HSE06 on r2SCAN geometries run on amorphous indium gallium zinc oxide with an atomic ratio of In:Ga:Zn = 4:2:3, Zn atom (bonded to 5 O; 3.49 Å from the defect) at interstitial H (charge -1; as H on metal; nearest metals In at 1.9 Å, In at 1.9 Å, Zn at 3.5 Å, Zn at 3.5 Å and In at 3.6 Å) (remark: such values missed their lab check; a learned potential made the glass; usually not the lowest form at this charge; includes a lasting rearrangement of the glass) finished: nuclear quadrupole coupling constant C_Q of ⁶⁷Zn = 16.5 MHz